DFT results

At the ωB97M-V//ωB97X-D3(BJ) level, gaseous W(OMe) (name: methoxotungsten) (remark: a ground state's spin is unsure) shows a ΔE_elec(sextet − quartet) of 0.18 eV. According to PBE0-D3(BJ)//ωB97X-D3(BJ), gaseous W(N2)⁻ (quartet, anion of: (dinitrogen)tungsten) (remark: a ground state's spin is unsure) has a ΔE_elec(sextet − quartet) of 0.18 eV. According to B2GP-PLYP-D3(BJ)//ωB97X-D3(BJ), gaseous MoF(NH2)⁻ (quartet, anion of: amidofluoromolybdenum) (remark: a ground state's spin is unsure; spin-contaminated) has a ΔE_elec(sextet − quartet) of 0.14 eV. At the ωB97M-V//ωB97X-D3(BJ) level, gaseous Mn(MeCp)(CO)2⁺ (quartet, cation of: dicarbonyl(methylcyclopentadienyl)manganese) shows a ΔE_elec(sextet − quartet) of 0.21 eV. According to B2GP-PLYP-D3(BJ)//ωB97X-D3(BJ), gaseous W(NH2) (name: amidotungsten) (remark: a ground state's spin is unsure) has a ΔE_elec(sextet − quartet) of 0.25 eV. According to ωB97M-V//ωB97X-D3(BJ), gaseous RuCl3Br⁻ (quartet, anion of: bromotrichlororuthenium) has a ΔE_elec(sextet − quartet) of 0.20 eV and a doublet–quartet electronic energy gap (ED − EQ) of 0.35 eV. According to B2GP-PLYP-D3(BJ)//ωB97X-D3(BJ), gaseous Mo(CO)⁻ (quartet, anion of: carbonylmolybdenum) (remark: a ground state's spin is unsure) has a ΔE_elec(sextet − quartet) of 0.26 eV and a doublet–quartet electronic energy gap (ED − EQ) of -0.11 eV. According to ωB97M-V//ωB97X-D3(BJ), gaseous CrBr2⁺ (quartet, cation of: chromium dibromide) has a ΔE_elec(sextet − quartet) of 0.18 eV.